With DFT (r2SCAN), we obtain for PbGe3 (space group P63mc) (remark: doubtful: it includes the strain energy of another functional's geometry) an E_form of 0.19 eV per atom.

With MACE-MPA-0 (machine-learned potential), we obtain for GeBiSb3Te7 (space group P3m1) (remark: doubtful: it includes the strain energy of another functional's geometry) an E_form of -0.18 eV per atom.

With PBE+D3(BJ), we obtain for AlAs₂Ga₂Sb (space group P3m1) an E_form of -0.25 eV per atom.

With PET-OMat-S (machine-learned potential), we obtain for yttrium scandium indium nitride (YSc₂InN₄) (space group I-4m2) an E_form of -1.31 eV per atom.

With PET-OMat-S (machine-learned potential), we obtain for indium cerium arsenide (In₂CeAs₂) (space group P-3m1) an E_form of -0.40 eV per atom.

Calculations on Hf2S2SeTe (space group P3m1) with r2SCAN+rVV10 (remark: doubtful: it includes the strain energy of another functional's geometry) yield an E_form of -1.54 eV per atom.

Calculations on TiHfS2Se2 (space group P2/m) with PBE+D3(BJ) yield an E_form of -1.36 eV per atom.

Calculations on magnesium cerium lutetium germanide (MgCeLuGe₂) (space group Cmmm) with DFT (PBEsol) yield an E_form of -0.69 eV per atom.